Calculated properties

Crystal	Space group	Case	Theory	Remark	Result
gaseous Ir(acac)2	-	name: bis(acetylacetonato)iridium	ωB97X-D3(BJ)	-	Hirshfeld charge on the Ir atom 0.19 e; Hirshfeld charge on each acetylacetonato ligand -0.10 e; Hirshfeld spin population on the Ir atom 0.85; Hirshfeld spin population on each acetylacetonato ligand 0.07
CaIrSn₂	Cmcm	geometry optimized at the r²SCAN level, axis convention a < c < b	r2SCAN + spin-orbit coupling	-	ballistic conductance per area (across the (111) plane) 0.402 ×10¹⁵ S/m²
the reaction Me-amd* → CH3NC(CH3)NCH2* + H* on Al/Sc-terminated Al3Sc(111)	-	Me-amd: N,N'-dimethylacetamidinate	rev-vdW-DF2	this method missed its lab check	activation barrier from the adsorbed reactant 1.02 eV
gaseous GaMe3	-	name: trimethylgallium (TMGa)	r2SCAN-D4//ωB97X-D3(BJ)	not checked against measurements; the ion is at best metastable	adiabatic electron affinity -0.04 eV; anion vertical detachment energy 0.70 eV
monoclinic arsenic selenide	-	boron atom occupying an arsenic lattice site, Wyckoff position 4e, coordinated by 3 Se at 2.42 Å on average	HSE06 hybrid DFT	a charge may not be stable; a lower state may be missing	transition level above valence band (0/-2) 2.04 eV; transition level below conduction band (0/-2) 0.02 eV
otherwise H-terminated GaN(0001) with one Sc atom substituted at the nearest equivalent top-layer site not bonded to the reaction site	-	reaction CH3* + H* → CH4(g) (recombinative desorption) at two neighbouring top atoms (Ga-CH3 and Ga-H), H on 3 of every 4 surface atoms, 1.05 nm² slab cell	HSE06-D3(BJ)//r2SCAN+rVV10	r2SCAN+rVV10 missed its lab check on barriers; the surface rearranged as it relaxed	activation barrier 3.56 eV; reverse barrier (from the adsorbed products) 0.55 eV
MoSi2	I4/mmm	free-standing 0.77 nm diameter [001] nanowire, 27 atoms per repeat, as Mo9Si18, 300 K, current along the wire	RPBE on rescaled r2SCAN geometries	not checked against measurements	ballistic conductance (Fermi level shifted by -0.2 eV) 5.70 G₀; ballistic conductance (Fermi level shifted by -0.1 eV) 7.30 G₀; ballistic conductance (Fermi level shifted by +0.1 eV) 3.85 G₀; ballistic conductance (Fermi level shifted by +0.2 eV) 4.75 G₀
an isolated pair of neutral N and I atoms	-	lowest electronic state found	scalar-relativistic r2SCAN	-	energy of the next electron configuration found above the lowest (0.4 Å apart) 0.34 eV; energy of the next electron configuration found above the lowest (0.6 Å apart) 0.76 eV; energy of the next electron configuration found above the lowest (0.8 Å apart) 0.73 eV; energy of the next electron configuration found above the lowest (0.9 Å apart) 0.20 eV
CH₃N(C)CH₃* dissociation into N(CH₃)₂* and C* on the Al/Rh-terminated RhAl(110) surface	-	-	RPBE//rev-vdW-DF2	-	activation barrier from the adsorbed reactant 1.91 eV
α-cristobalite SiO2(101) with 4.9 single silanols per nm²	-	C atom (in a molecule with no bond to the surface; bonded to 4 C; one of 2 alike) of intact adsorbed 2,2,6,6-tetramethyl-3,5-heptanedione (enol), coverage 0.61 per nm²	HSE06 ΔSCF on r2SCAN+rVV10 geometries	not checked against measurements	core-level C 1s binding-energy shift (relative to C bonded to 4 C in gaseous Hthd, 1.53, 1.53, 1.54 and 1.54 Å from its heavy neighbours) 0.32 eV
Ir(111), with a quarter layer of O in fcc hollows (2×2)	-	surface Ir atom (bonded to 9 Ir, and to Ta of the adsorbate; 1.2 Å below the adsorbate-free surface's top heavy atom) beside reacted TaCl5 (split into Cl4Ta (on Ir and O) and Cl (on Ir)), coverage 0.98 per nm²	PBEsol ΔSCF on r2SCAN+rVV10 geometries	its lab check passed, but had no case like this; other products may be lower	core-level Ir 4f7/2 binding energy (from the Fermi level, calibrated to one measured line) 60.49 eV; core-level Ir 4f7/2 binding-energy shift (relative to the substrate's own line) -0.32 eV
wurtzite gallium(III) nitride	P6₃mc	hydrogen at an interstitial site, in the q = -1 charge state	r2SCAN meta-GGA	such values missed their lab check, which had only other elements	initial-state Ga 2p binding-energy shift from the perfect crystal (mean over 3 atoms 1.8 Å from the defect's centre) -0.69 eV; initial-state Ga 2p binding-energy shift from the perfect crystal (mean over 3 atoms 2.7 Å from the defect's centre) -0.34 eV; initial-state Ga 2p binding-energy shift from the perfect crystal (mean over 3 atoms 3.8 Å from the defect's centre) -0.42 eV